DFT results

At the WC level, YMg4Sr3 (space group P4/mmm, no. 123) shows a ΔEf of -0.09 eV atom⁻¹.

At the HSE06 hybrid DFT level, VCuF6 (space group R-3, no. 148) shows a computed VBM–CBM gap of 1.01 eV.

According to MACE-MPA-0 (machine-learned potential), BiInRb2Cl6 (space group R3, no. 146) has an elastic constant C44 of 7.98 GPa, an isotropic Poisson ratio (VRH) of 0.341, a longitudinal sound velocity vl (polycrystalline) of 2.693 km s⁻¹, a shear sound speed (polycrystalline) of 1.322 km s⁻¹ and a Debye temperature derived from elastic moduli of 132.2 K.

According to HSE06+D3(BJ), In3GaS4 (space group Cm) (+2% biaxial strain in the (100) plane) has a computed VBM–CBM gap of 1.33 eV.